rutile (titanium(IV) oxide), Os_Ti center, spin magnetic moments of 1 and 2 μB in charge states +3 and +2, respectively by HSE06 (remark: depends on the cell's size; the host also self-traps holes; such barriers missed their lab check, and real ones can be far lower) -> classical thermal barrier for hole capture from the 1D configuration-coordinate model, starting charge state +2 0.05 eV, ΔE_b for h⁺ capture (Marcus), initial charge state +2 0.06 eV